First-principles data

Sr₃MnN₃ in P6₃/m, hexagonal, B substituting for N (B_N), 1 in 12
functional: HSE06
remark: doubtful: it includes the strain energy of another functional's geometry
substitution energy E_sub: 2.86 eV

Ru₅Ni in R32, rhombohedral, Cu substituting for Ni (Cu_Ni), 1 in 4
functional: r²SCAN
substitution energy E_sub: 0.46 eV

BaPdP in P2₁3, cubic, S substituting for P (S_P), 1 in 16
functional: PET-OMat-S (machine-learned potential)
substitution energy E_sub: -0.56 eV

SrNiSn3 in I4mm, Ca substituting for Sr, 1 in 5
functional: PET-OMAD-S (machine-learned potential)
substitution energy E_sub: 0.34 eV

In2Ga5P6As in P1, Sn substituting for In (next to 2 As and 2 P), 1 in 4
functional: BLYP+D3(BJ)
remark: doubtful: it includes the strain energy of another functional's geometry
substitution energy E_sub: 1.07 eV

In₃NP₂ in I-4m2, tetragonal, Te substituting for P (Te_P), 1 in 10
functional: r²SCAN
substitution energy E_sub: 0.56 eV

zinc blende aluminum antimonide, Li substituting for Al (Li_Al), 1 in 27
functional: r²SCAN
remark: doubtful
substitution energy E_sub: 1.14 eV

B₃P₂As in Pmm2, orthorhombic, Ge substituting for B (Ge_B) (site 2 of 4), 1 in 12
functional: MACE-MPA-0+D3(BJ) (machine-learned potential)
substitution energy E_sub: 2.04 eV